MgZnSiGeO6 (Cm) | r²SCAN | energy of formation: -2.24 eV per atom
molybdenum antimonide (No. 229), tungsten replacing molybdenum (WMo), 8.33% W doping | r²SCAN | lattice constant a: 9.620 Å | mean distance from the doped site to its 9 nearest neighbours: 2.848 Å | change in volume per atom: -0.004 %
Al2Cl8V (No. 15), neutral vanadium self-interstitial, 44-atom supercell | sX-LDA | calculated widest gap near the Fermi level: 1.780 eV | calculated gap between filled and empty levels: 1.780 eV | net spin moment of the cell: 11 μB | largest spin moment on one atom: 2.745 μB
Ag3Al (No. 12) | PBEsol+D3(BJ) | density of states within about 0.2 eV of the Fermi level: 0.273 states/eV per atom
Pd2ScY, (110)-oriented slab, approximately 7 Å thick | GGA-PBEsol | work function: 3.50 eV
CuEuGa2 (No. 63) | HSE06 | energy of formation: -0.41 eV per atom
CsCaMnCl6 (C2), I substituting for Cl (site 1 of 3), 1 in 18 | EV93 | net spin moment of the cell: 12 μB | largest spin moment on one atom: 3.821 μB
LuNiPb (No. 189) | r²SCAN | density of states within about 0.4 eV of the Fermi level: 0.394 states/eV per atom
CCl2Eu2N2 (No. 12), (010) face, 10.3 Å thick film | HSE12 | largest spin moment on one atom: 6.872 μB
Hf2S5Se3Ta2 (No. 156), neutral sulfur on the selenium site (SSe) (site 2 of 3), pure-element reservoirs, 36-atom supercell | HSE06+D3(BJ) (remark: doubtful: it includes the strain energy of another functional's geometry) | defect formation energy: -0.56 eV
Ti2Ir (I4/mmm), (100) surface, 7.6 Å film | r²SCAN | mean distance to the nearest neighbour: 2.605 Å | distance between the film's outermost nuclei: 6.059 Å | shortest distance between two atoms: 2.548 Å
ScHf2NbO8 (I-4), neutral Hf vacancy (4-fold site), 24-atom cell | HSE06 (remark: doubtful) | calculated widest gap near the Fermi level: 2.141 eV
Al4HfIr5 (No. 123), silver replacing iridium (AgIr) (13-fold site), substitution level 1/20 | r²SCAN | lattice constant a: 2.974 Å | lattice constant c: 16.08 Å | mean distance from the doped site to its 13 nearest neighbours: 2.861 Å | change in volume per atom: 0.540 %
Au3Ag2 (P4/m), (110) surface, 4.5 Å film | LDA | density of states within about 0.2 eV of the Fermi level: 0.227 states/eV per atom
Br6CsK4Rb (No. 12) | r²SCAN | volume: 38.9 Å³ per atom
Ge4SSn2Te5 (No. 6) | vdW-DF-cx (remark: doubtful: the gap is so narrow that the bands may be crossed or inverted) | calculated band gap: 0.13 eV
silver indium sulfide (No. 31), (100) face, 6.2 Å thick film | PBEsol+D3(BJ) | electron affinity: 4.48 eV
In6AlP5Sb2 (P1) | r²SCAN | lattice constant a: 4.254 Å | lattice constant b: 7.356 Å | lattice constant c: 12.78 Å
Zr2Nb2CN (P4mm) | PET-OMat-S (machine-learned potential) | energy of formation: -0.63 eV per atom
half-Heusler GePtTi, rhodium replacing titanium (RhTi), substitution level 1/8 | AM05 (remark: doubtful: it includes the strain energy of another functional's geometry) | substitution energy: 3.81 eV
FeCo2AlC (P2/m) | r2SCAN+rVV10 | density of states within about 0.4 eV of the Fermi level: 0.556 states/eV per atom | spin polarisation near the Fermi level: -32.58 % | largest spin moment on one atom: 2.124 μB
O8Si3W (No. 21) | GGA-PBEsol | density of states within about 0.4 eV of the Fermi level: 0.466 states/eV per atom
In2Pd9Ta (No. 139) | HSE03 | density of states within about 0.4 eV of the Fermi level: 0.228 states/eV per atom
BaRhZn2 (No. 160) | r²SCAN | bulk modulus: 57 GPa